compound	space group	case	functional	remark	Y 3d core-level shift relative to the same site in the perfect crystal [eV]	Y 3d BE shift referenced to the mean over Y sites in the pristine host [eV]
cubic Y2O3	Ia-3	N on O's site next to a vacancy of O, charge -1, atom: Y with 1 N at 2.23 Å and 4 O at 2.28 to 2.37 Å, 2.2 Å from the defect	HSE06 ΔSCF on r2SCAN geometries	such values missed their lab check, which had only other elements	-1.26	-1.18